Computed values

- wurtzite gallium mononitride (P6₃mc), niobium substituting for gallium, charge 0, spin 1, about C3v symmetry, nucleus: Ga with 4 N at 1.93 to 1.96 Å, 3.32 Å from the atom with the most spin, mean of 3 alike: PBEsol on HSE06 geometries (remark: the isotropic part lacks core polarization) A_iso(⁶⁹Ga) 49.9 MHz, ⁶⁹Ga anisotropic hyperfine parameter b (A∥ = a + 2b) 1.50 MHz